We ran r²SCAN on MgIn$_{14}$Sn [Amm2, no. 38] and found that its density is 7.00 g/cm³.
We ran r²SCAN on Ti6PdPt [Pm-3] and found that its density is 7.62 g/cm³.